DFT results

Calculations on GaSb (F-43m) with Te on 3.12% of the Sb sites (5.5×10²⁰ cm⁻³) (periodic array of neutral dopants, at the undoped r2SCAN+rVV10 lattice, no spin-orbit coupling) with TASK on r²SCAN geometries (remark: not checked against measurements) yield a dopant scattering potential for electrons (rms matrix element times cell volume, between states 0.89 Å⁻¹ apart and 0.14 eV from the band edge) of 63 eV Å³.
With r2SCAN, we obtain for β-Ga2O3:P (C2/m, [P] = 6.3×10²⁰ cm⁻³, on 1.67% of Ga sites) (ordered array of neutral impurities, 4 nearest-neighbor O, pure host's r2SCAN lattice, local symmetry Cs, spin-orbit coupling neglected) (remark: not checked against measurements) a dopant scattering potential for electrons (rms matrix element times cell volume, between states 0.56 Å⁻¹ apart and 0.92 eV from the band edge) of 11 eV Å³.
Calculations on V-doped ZnO (P63mc, 6.25% of Zn sites substituted, 2.6×10²¹ cm⁻³) (neutral dopants in a periodic supercell, undoped r2SCAN lattice parameters, without SOC) with LAK on r²SCAN geometries (remark: not checked against measurements) yield a dopant scattering potential for electrons (rms matrix element times cell volume, between states 0.60 Å⁻¹ apart and 1.05 eV from the band edge) of 21 eV Å³.
Calculations on oxygen-doped 2H-MoSe2 (P63/mmc) at a doping concentration of 2.0×10²¹ cm⁻³ (6.25% of Se sites) (layered bulk, neutral dopants in a periodic supercell, undoped r2SCAN+rVV10 lattice parameters, without SOC) with LAK on r²SCAN+rVV10 geometries (remark: not checked against measurements) yield a dopant scattering potential for electrons (rms matrix element times cell volume, between states 1.10 Å⁻¹ apart and 0.03 eV from the band edge) of 24 eV Å³.
Calculations on heavily doped SiGe (F-43m) with 1.56% substitution of Ge by Pb ([Pb] = 3.7×10²⁰ cm⁻³) (ordered alloy, periodically repeated neutral dopants, lattice constants fixed at the undoped r2SCAN values, no SOC) with LAK on r²SCAN geometries (remark: not checked against measurements) yield a dopant scattering potential for electrons (rms matrix element times cell volume, between states 0.57 Å⁻¹ apart and 0.04 eV from the band edge) of 5 eV Å³.
Calculations on heavily doped InAs (F-43m) with 3.12% substitution of In by Ga ([Ga] = 5.6×10²⁰ cm⁻³) (periodic dopant array, charge state q = 0, cell fixed to the undoped r2SCAN+rVV10 lattice, no SOC) with TASK on r²SCAN geometries (remark: not checked against measurements) yield a dopant scattering potential for electrons (rms matrix element times cell volume, between states 0.90 Å⁻¹ apart and 1.27 eV from the band edge) of 73 eV Å³.
With r2SCAN, we obtain for GaN (P63mc) with Al on 6.25% of the Ga sites (2.7×10²¹ cm⁻³) (periodic array of neutral dopants, at the undoped r2SCAN lattice, no spin-orbit coupling) (remark: not checked against measurements) a dopant scattering potential for electrons (rms matrix element times cell volume, between states 0.61 Å⁻¹ apart and 1.21 eV from the band edge) of 18 eV Å³.
With TASK on r²SCAN geometries, we obtain for BAs (F-43m) with C on 3.12% of the B sites (1.1×10²¹ cm⁻³) (periodic array of neutral dopants, at the undoped r2SCAN lattice, no spin-orbit coupling) (remark: not checked against measurements; its carriers are neither clearly free nor bound) a dopant scattering potential for electrons (rms matrix element times cell volume, between states 0.66 Å⁻¹ apart and 0.01 eV from the band edge) of 65 eV Å³.
Calculations on P-4m2 Si3Ge with 1.9×10²⁰ Sb atoms/cm³ occupying 1.56% of the Ge positions (ordered alloy, periodically repeated neutral dopants, lattice constants fixed at the undoped r2SCAN values, no SOC) with LAK on r²SCAN geometries (remark: not checked against measurements) yield a dopant scattering potential for electrons (rms matrix element times cell volume, between states 0.40 Å⁻¹ apart and 0.20 eV from the band edge) of 43 eV Å³.
Calculations on Se-doped AlAs (F-43m, 6.25% of As sites substituted, 1.4×10²¹ cm⁻³) (neutral dopants in a periodic supercell, undoped r2SCAN lattice parameters, without SOC) with HSE06 on r²SCAN geometries (remark: not checked against measurements) yield a dopant scattering potential for electrons (rms matrix element times cell volume, between states 1.11 Å⁻¹ apart and 0.00 eV from the band edge) of 56 eV Å³.
With LAK on r²SCAN geometries, we obtain for InGaZnO4 in the R3m structure with 2.78% S occupancy of the O positions (dopant density 1.4×10²¹ cm⁻³) (separate Ga and Zn layers, neutral dopants (periodic supercell), site neighbored by 1 Ga and 3 Zn, pristine r2SCAN lattice, site symmetry Cs, spin-orbit coupling excluded) (remark: not checked against measurements; another form is close in energy, and other methods may prefer it) a dopant scattering potential for electrons (rms matrix element times cell volume, between states 0.73 Å⁻¹ apart and 1.51 eV from the band edge) of 22 eV Å³.
Calculations on MgZnO2 (Pmc21) with Al on 3.12% of the Zn sites (6.6×10²⁰ cm⁻³) (ordered alloy, periodic array of neutral dopants, at the undoped r2SCAN lattice, no spin-orbit coupling) with TASK on r²SCAN geometries (remark: not checked against measurements) yield a dopant scattering potential for electrons (rms matrix element times cell volume, between states 0.56 Å⁻¹ apart and 0.78 eV from the band edge) of 43 eV Å³.